First-principles data

formula & space group & system & functional & result & measured \\
\hline
Au3 Sb2 Sn1 & I4/mmm & - & r²SCAN & lattice parameter a 4.008 Å; lattice parameter c 17.39 Å & - \\
rock-salt hafnium monocarbide & - & sodium-on-hafnium substitution (Na$_{Hf}$), 1 in 16 & r²SCAN & lattice parameter a 4.651 Å; mean dopant–neighbour distance over the 6 closest atoms 2.434 Å; relative change in mean atomic volume 0.691 % & - \\
C2 O1 Ti3 & C2/m & tin-on-titanium substitution (Sn$_{Ti}$) (site 1 of 2), 1 in 18 & r²SCAN & lattice parameter a 5.305 Å; unit-cell edge length b 9.194 Å; lattice parameter c 5.322 Å; mean dopant–neighbour distance over the 6 closest atoms 2.213 Å; relative change in mean atomic volume 1.875 % & - \\
ThPt4Ge12 & Im-3 & - & r²SCAN & lattice parameter a 8.628 Å & a = 8.592 Å (filled skutterudite) \\
Al1 Ga2 In2 Sb5 & I$\bar{4}$m2 & - & HSE & lattice parameter a 4.465 Å; lattice parameter c 31.48 Å; ρ 5.318 g/cm3; mean NN distance 2.707 Å; separation of the closest pair of atoms 2.681 Å & - \\
Nb2VAu2 & I4/mmm & - & r²SCAN & lattice parameter a 3.306 Å; lattice parameter c 15.36 Å; ρ 12.48 g/cm3; mean NN distance 2.778 Å; separation of the closest pair of atoms 2.754 Å & - \\
Al1 Ga1 S4 Zn1 & I$\bar{4}$ & copper-on-zinc substitution (Cu$_{Zn}$), 1 in 5 & HSE & lattice parameter a 5.362 Å; lattice parameter c 10.31 Å; mean dopant–neighbour distance over the 4 closest atoms 2.310 Å; relative change in mean atomic volume -0.081 % & - \\
Au5Ag & P4/mmm & Cu substituting for Ag, 1 in 4 & r²SCAN & lattice parameter a 2.925 Å; lattice parameter c 12.12 Å; mean dopant–neighbour distance over the 12 closest atoms 2.853 Å; relative change in mean atomic volume -1.231 % & - \\